First-principles data

Co5Pd (P4/mmm) | PBEsol | lattice constant a 2.538 Å | lattice constant c 10.39 Å | density 9.951 g/cm³ | mean distance to the nearest neighbour 2.442 Å | shortest distance between two atoms 2.417 Å
(10-11) CaKBr3 surface (R-3), 12.5 Å thin film | HSE12 | computed band gap 5.59 eV
AlGa2AgLa (I-4m2) | optPBE-vdW | volume 21.0 Å³ per atom
(100) PtRhW surface (Imm2), 6.8 Å thin film | r2SCAN | work function 4.62 eV